First-principles data

When a neutral Si vacancy (site 4 of 4) in Ni3Co5Si4 (Pm) (supercell of 24 atoms) is calculated with DFT-r2SCAN, the average DOS within approximately ±0.4 eV of the Fermi level is 0.592 states/eV per atom, the spin polarization near the Fermi level is -38.99 %, the net spin magnetic moment per cell is 11.02 μ_B and the highest spin magnetic moment among all atomic sites is 1.419 μ_B.